[r2SCAN+rVV10] freestanding HfO₂ membrane with (111) faces and 10 cation layers, derived from the polar oIII polymorph (Pca2_1), polarization along c, 1 F⁻ adsorbed on the positive surface and 1 O replaced by F on the negative surface per 45 Å² cell (remark: not checked against measurements; the k-mesh can miss a band edge): electron affinity (from the bulk band edge, polarization's positive face) = 3.13 eV, electron affinity (from the bulk band edge, polarization's negative face) = 2.14 eV
[HSE06 on r2SCAN+rVV10 geometries] freestanding ZrO₂ membrane with (011) faces and 6 cation layers, derived from the polar oIII polymorph (Pca2_1), polar axis ∥ c, H₂O adsorbed on both sides (3 per side per 38 Å² cell), the positive side losing 1 H⁺ per cell to the negative side (remark: not checked against measurements; some molecules are loosely bound and turn easily; sensitive to the arrangement of H; the k-mesh can miss a band edge): electron affinity (from the bulk band edge, polarization's positive face) = 1.33 eV, electron affinity (from the bulk band edge, polarization's negative face) = 2.06 eV
[HSE06 on r2SCAN+rVV10 geometries] free-standing Hf₀.₅Zr₀.₅O₂ slab (parent phase: tetragonal P42/nmc, orientation: (100), cation layers: 8), 3.6 × 3.6 × 5.2 Å cell setting, Hf/Zr ordered in alternate layers, 1 excess O bound as peroxide per 37 Å² of each surface (remark: not checked against measurements; it may have no barrier to the lower form; only metastable; the k-mesh can miss a band edge): electron affinity (from the bulk band edge, face with the higher vacuum level) = 1.79 eV, electron affinity (from the bulk band edge, face with the lower vacuum level) = 1.76 eV